First-principles data

We ran r2SCAN+rVV10 on a shorted capacitor of tetragonal (P4mm) PbTiO3 (001) between Ir(001) electrodes (16 cation planes thick, ending in TiO2 below and PbO above, fcc Ir strained to fit the film, abrupt single-domain model, polarized toward the top interface, planes counted from the interface that the polarization points away from) (remark: not checked against measurements) and found that its mean cation Bader charge in cation plane 13 is 2.28 e, its mean cation Bader charge in cation plane 14 is 1.42 e, its mean cation Bader charge in cation plane 15 is 2.28 e and its mean cation Bader charge in cation plane 16 is 1.09 e.